Q: What does PBEsol+DMFT give for CaCoAuSiGe (P-4m2) (4:4 superlattice)?
A: The largest lasting moment of a d shell in the paramagnet is 0.802 μB, the largest instantaneous moment of a d shell is 1.542 μB and the mass enhancement of the quasiparticles is 2.122.

Task: estimate the OFR2 result for PtTeS (P3m1).
Answer: density of states within about 0.4 eV of the Fermi level 0.293 states/eV per atom

Q: What does MS1 give for Al2Ga2N2PAs (Cm) (2:2 superlattice)?
A: The volume is 15.7 Å³/atom.

Task: estimate the HSE06 result for Mn2CoRhZn4 (P4/mmm) (2:2 superlattice) (remark: doubtful: it includes the strain energy of another functional's geometry).
Answer: energy of formation -0.21 eV/atom